We ran HSE06 on interstitial O near the SiO<sub>2</sub>/Si<sub>0.75</sub>Ge<sub>0.25</sub>(001) interface, with Si<sub>0.75</sub>Ge<sub>0.25</sub> strained to match Si (2.5 Å into the Si0.75Ge0.25 from interface 1, bonded to 2 Si at charge 0) (remark: one site in one model) and found that its net spin moment (charge state 0) is 0.00 μB, its length of the O atom's shortest bond, to Si (charge state 0) is 1.625 Å and its intrinsic atomic orbital (IAO) charge of the O atom (charge state 0) is -0.90 e.

When a C atom (in CH3O; bonded to 3 H and O) of the adsorbed product of the step MeOH → OMe* + H* (MeOH dissociates at a bond to H) on clean wz-ZnO(10-10) surface (coverage 0.75 per nm²) is calculated with r2SCAN ΔSCF on r2SCAN+rVV10 geometries (remark: not checked against measurements; the product may have lower forms), the core-level C 1s binding-energy shift (relative to C bonded to 3 H and O in gaseous MeOH) is -1.64 eV, the initial-state part of the C 1s shift (relative to C bonded to 3 H and O in gaseous MeOH) is -0.02 eV and the final-state (screening) part of the C 1s shift (relative to C bonded to 3 H and O in gaseous MeOH) is -1.62 eV.